| Crystal | Symmetry | Case | Functional | Remark | Result | experiment |
|---|---|---|---|---|---|---|
| monoclinic FeCo3Sb4 | C2/m, no. 12 | - | r²SCAN | - | density 8.61 g/cm³; energy above competing phases 145 meV/atom; cohesive energy 3.63 eV/atom; states at Fermi level 0.52 per eV per atom | - |
| monoclinic TiSi39C40 | Pm, no. 6 | - | r²SCAN | - | density 3.24 g/cm³; energy above competing phases 29 meV/atom; cohesive energy 6.43 eV/atom | - |
| trigonal SrGe4O9 | P321, no. 150 | - | r2SCAN+U, at the ground state's structure | - | estimated depth of Ce³⁺'s 5d level below the conduction band 0.17 eV | - |
| Ba3Al2As4 | Pnma | - | r2SCAN+rVV10 | - | density 4.88 g/cm³; energy above competing phases -20 meV/atom; cohesive energy 4.12 eV/atom | Ba3Al2As4 (orthorhombic): density 4.909 g/cm³ (200 K, from X-ray cell) |
| monoclinic Ra5N3 | C2/m, no. 12 | - | r2SCAN+rVV10 | - | net magnetic moment 0.0 μB per atom | - |
| tetragonal Ba12TiO8(O2)6 | I4/mmm, no. 139 | - | r²SCAN | - | formation energy -2.5 eV per atom | - |
| orthorhombic MgIrSn2 | Cmcm, no. 63 | - | optB86b-vdW | - | formation energy -0.3 eV per atom | - |
| cubic BiRhS | P2_13, no. 198 | - | r2SCAN+rVV10 | - | bulk modulus 125 GPa | - |
| trigonal NaZr6Co4As7 | P3m1, no. 156 | - | r²SCAN | - | formation energy -0.9 eV per atom | - |
| monoclinic Sr32PbGe7N32 (1 1 0) | C2, no. 5 | - | r²SCAN | may be polar | surface energy 0.9 J/m² | - |
| hexagonal Li2Zr3Sn3N | P6_3/mcm, no. 193 | - | GGA-PBEsol | - | volume 18 Å³ per atom | - |
| Ba3Sr3Be2O8 | P1 | - | r²SCAN | - | volume 16 Å³ per atom | - |
| orthorhombic Ca3GeO4(O2) | Pnma, no. 62 | - | HSE | - | calculated least direct gap 5.05 eV | - |
| AgNiAlBr6 | R3 | compare: mixture | LDA | - | volume in LDA 23.55 Å³ per atom; formation energy in LDA -0.638 eV per atom; largest moment on an atom in LDA 1.29 μB | - |
| rhombohedral KYTe2 | R-3m, no. 166 | - | the study of doping limits (r2SCAN+rVV10, against HSE06's band edges) | - | p-type doping limit above the valence-band top -0.32 eV; n-type doping limit below the conduction-band bottom -0.77 eV | - |
| Mo3NiPt2 | P21/m | - | r²SCAN | - | net magnetic moment 0.0 μB per atom | - |
| rhombohedral KSr3Pb3Cl13 | R3, no. 146 | - | r²SCAN | - | volume 30 Å³ per atom | - |
| V4WSi3 | I4/mcm | - | r²SCAN | - | bulk modulus 219 GPa | - |
| orthorhombic LaY(BO3)2 | Pmc2_1, no. 26 | - | r²SCAN | - | density 4.80 g/cm³; energy above competing phases 13 meV/atom; cohesive energy 7.07 eV/atom | - |
| orthorhombic K3Hg6Cd2VS12 | I222, no. 23 | - | r2SCAN+rVV10 | - | net magnetic moment 0.0 μB per atom | - |
| tetragonal Mg3Mo2F12 | P-42_1m, no. 113 | - | r²SCAN | - | largest atomic moment 1.67 μB; magnetisation 0.00 T; lead of parallel spins over the best other order -11 meV per magnetic atom | - |
| trigonal Ca11PbO12 | P-3m1, no. 164 | - | HSE | - | calculated band gap 3.2 eV | - |
| orthorhombic AuAl (1 1 0) | Pnma, no. 62 | - | r²SCAN | - | work function 4.4 eV | - |
| orthorhombic vanadium monosulfide | Pmmn, no. 59 | - | r²SCAN | - | shear modulus 62 GPa; Young's modulus 151 GPa | - |
| tetragonal CsMg4P3 | P4/mmm, no. 123 | - | r²SCAN | - | net magnetic moment 0.0 μB per atom | - |
| orthorhombic LaHf2N4 | Pnma, no. 62 | - | r²SCAN | - | shear modulus 91 GPa; Young's modulus 235 GPa | - |
| Hf25Pd3Ge12 | P-31m | - | r²SCAN | - | density 12.31 g/cm³; energy above competing phases 60 meV/atom; cohesive energy 6.12 eV/atom; states at Fermi level 0.56 per eV per atom | - |
| tetragonal Fe7Rh2Ga | P4/mmm, no. 123 | - | GGA-PBEsol | - | bulk modulus 198 GPa | - |
| hexagonal Fe3Co2Ge3 | P6_3/mcm, no. 193 | - | r²SCAN | the magnetic order is undecided | largest atomic moment 2.48 μB; magnetisation 0.92 T; size of the spin polarisation at Fermi level 52 %; lead of parallel spins over the best other order 1 meV per magnetic atom | - |
| orthorhombic CdAl2SiP4 | Pmn2_1, no. 31 | - | r²SCAN | - | calculated band gap 2.0 eV | - |
| Ba2Ni | C2/m | - | r2SCAN+rVV10 | - | volume 43 Å³ per atom | - |
| monoclinic yttrium niobate | - | - | LDA | - | calculated least direct gap 3.70 eV | band gap 4.1 eV |